DFT results

formula, symmetry, case, method, remark, result
CoMgSb, F-43m, -, DFT-PBEsol, -, density of states within about 0.2 eV of the Fermi level 0.891 states/eV per atom; mean Fermi velocity 4.463 10⁵ m/s; shear modulus (Hill average) 48.41 GPa; Young's modulus (Hill average) 124.8 GPa; elastic constant C11 169.6 GPa; elastic constant C12 63.40 GPa
hexagonal YAuSi, "P6_3mc, hexagonal", -, rSCAN, -, density of states within about 0.2 eV of the Fermi level 0.384 states/eV per atom
tetragonal Ni5AsTe2, "I4/mmm, tetragonal", -, HISS, -, density of states within about 0.2 eV of the Fermi level 0.382 states/eV per atom
monoclinic In4N3As, "Pm, monoclinic", on the lattice of In4N3P, v2-sregTM, -, density of states within about 0.2 eV of the Fermi level 0.084 states/eV per atom
Ni3In, P63/mmc, +1.5% biaxial strain in the (11-20) plane, PBEsol+SOC, -, "density of states within about 0.2 eV of the Fermi level 1.180 states/eV per atom; largest spin moment on one atom 0.182 μB; largest orbital moment on one atom, in size 0.015 μB"
tetragonal BaLa2YRu, "P4/mmm, tetragonal", -, DFT-HSE06, -, density of states within about 0.2 eV of the Fermi level 0.828 states/eV per atom
orthorhombic copper germanium telluride (Cu2GeTe3), "Imm2, orthorhombic", -, TPSS, -, density of states within about 0.2 eV of the Fermi level 0.169 states/eV per atom
orthorhombic Al4NAs3, "Amm2, orthorhombic", -, DFT-PBEsol, "doubtful: the average over energy may be far from the value at the Fermi level itself, and can even change the other way", density of states within about 0.2 eV of the Fermi level 0.136 states/eV per atom
orthorhombic Cd2Ag3, "Immm, orthorhombic", -4.5% uniaxial strain along [001], DFT-PBEsol, -, "density of states within about 0.2 eV of the Fermi level 0.278 states/eV per atom; energy relative to the unstrained cell 10.63 meV/atom; uniaxial stress, positive in tension -4.626 GPa"
delafossite PdCoO2, "R-3m, rhombohedral", -, DFT (LDA), -, density of states within about 0.2 eV of the Fermi level 0.196 states/eV per atom; mean Fermi velocity 4.479 10⁵ m/s
tetragonal ordered AgGa2.5Al0.5, "I4/mmm, tetragonal", -, DFT (LDA), -, density of states within about 0.2 eV of the Fermi level 0.401 states/eV per atom
rhombohedral PdAgN2, "R-3m, rhombohedral", on the lattice of PdAgO2, DFT-PBEsol, -, "density of states within about 0.2 eV of the Fermi level 0.936 states/eV per atom; mean Fermi velocity 2.374 10⁵ m/s; Drude plasma energy (mean over directions) 3.617 eV; Drude plasma energy (in the basal plane) 3.705 eV; Drude plasma energy (along c) 3.436 eV; resistivity times mean free path, ρλ (mean over directions) 9.978 10⁻¹⁶ Ω m²"
NbMn, Pm-3m, -, SCAN+rVV10, -, density of states within about 0.2 eV of the Fermi level 0.296 states/eV per atom; mean Fermi velocity 7.270 10⁵ m/s
orthorhombic TiAl2Si, "Cmcm, orthorhombic", -, AM05, -, density of states within about 0.2 eV of the Fermi level 0.321 states/eV per atom
cubic Au3AsSe4, "P-43m, cubic", -, DFT (LDA), -, density of states within about 0.2 eV of the Fermi level 0.589 states/eV per atom
TlSiTe3, P-31m, -, TASK, -, density of states within about 0.2 eV of the Fermi level 0.239 states/eV per atom